crystal  system  theory  vibrational zero-point energy [eV]  harmonic vibrational frequency [cm^-1]
gaseous PdO⁻  doublet, anion of: palladium monoxide  ωB97X-D3(BJ)  0.035  563